First-principles data

SnCl(AsH3) + Cl⁻ channel of DEA to gaseous SnCl2(AsH3) | r2SCAN-D4//ωB97X-D3(BJ) (remark: not checked against measurements) | thermochemical threshold Eth(0 K): 0.40 eV
gas-phase ion-pair formation e⁻ + HfI(NMe2)2 → Hf(NMe2)2⁺ + I⁻ + e⁻ | r2SCAN-D4//ωB97X-D3(BJ) (remark: not checked against measurements) | thermochemical threshold Eth(0 K): 6.56 eV